Computed values

orthorhombic Zr3VCN (Imm2) was studied in HSE, where its computed band gap E_g equals 0.00 eV.
AuGeTe4 (C2/m) (-2.4% biaxial strain in the (010) plane) was studied in HSE, where its computed band gap E_g equals 0.00 eV.
BaY4Ca (P4/mmm) was studied in HSE, where its computed band gap E_g equals 0.00 eV.
rhombohedral InGa3AsBi3 (R3m) (at the lattice parameters of InGa3AsSb3) was studied in r²SCAN, where its computed band gap E_g equals 0.00 eV.